Simulation summary

Within GGA-PBEsol, tetragonal RuNiAl3 (I4mm, No. 107) (at 7.5 GPa) is found to have a DOS within ~0.2 eV of EF of 0.315 states/eV per atom.
In4NSb3 (P-4m2) was studied in GGA-PBEsol, where its DOS within ~0.2 eV of EF equals 0.222 states/eV per atom.
orthorhombic Au2SiP2 (Cmcm, No. 63) was studied in GGA-PBE (remark: doubtful), where its DOS within ~0.2 eV of EF equals 0.307 states/eV per atom.
Within optB88-vdW, monoclinic Fe2GaAs (P21, No. 4) (-2% biaxial strain in the (001) plane) is found to have a DOS within ~0.2 eV of EF of 0.982 states/eV per atom.
L21 TiCo2Sn was studied in GGA-PBE (remark: doubtful), where its DOS within ~0.2 eV of EF equals 0.299 states/eV per atom.
Within PBE+U, rhombohedral GaTlSe2 (R-3m, No. 166) is found to have a DOS within ~0.2 eV of EF of 0.085 states/eV per atom.
Bi2Pd (I4/mmm) (-3.6% uniaxial strain along [110], other dimensions held) was studied in optB88-vdW, where its DOS within ~0.2 eV of EF equals 0.412 states/eV per atom, its average Fermi velocity equals 8.764 10⁵ m/s, its strain energy equals 10.06 meV atom⁻¹ and its uniaxial stress (tension positive) equals -3.538 GPa.
Within GGA-PBE, orthorhombic Ni2AgCuAl2 (Amm2, No. 38) (on the lattice of Ni2AgCuIn2) is found to have a DOS within ~0.2 eV of EF of 0.436 states/eV per atom.
Within GGA-PBEsol, NiAs-type PtBi (at 3 GPa) is found to have a DOS within ~0.2 eV of EF of 0.452 states/eV per atom and an average Fermi velocity of 9.076 10⁵ m/s.
tetragonal Hf2TiCN2 (I4/mmm, No. 139) was studied in r2SCAN meta-GGA, where its DOS within ~0.2 eV of EF equals 0.260 states/eV per atom.
Within revTPSS, 4H-Ag (started as P63/mmc) is found to have a DOS within ~0.2 eV of EF of 0.273 states/eV per atom.
hexagonal Nb2CGe (P63/mmc, No. 194) (on the lattice of Nb2CIn) was studied in r²SCAN+SOC, where its DOS within ~0.2 eV of EF equals 0.508 states/eV per atom.
Within PBE+D3(BJ), an atomically thin sheet of Ga2STe2 (on the lattice of Sb2STe2) is found to have a DOS within ~0.2 eV of EF of 0.583 states/eV per atom.
Within GGA-PBE, an atomically thin sheet of WHfS4 (on the lattice of WMoS4) is found to have a DOS within ~0.2 eV of EF of 0.472 states/eV per atom.
Within GGA-PBEsol, trigonal PbSi4C4Sn (P3m1, No. 156) (on the lattice of GeSi4C4Sn) is found to have a DOS within ~0.2 eV of EF of 0.236 states/eV per atom.
tetragonal ordered W0.5Mo0.5O3 (P4/mmm, No. 123) was studied in GGA-PBE (remark: doubtful), where its DOS within ~0.2 eV of EF equals 0.068 states/eV per atom.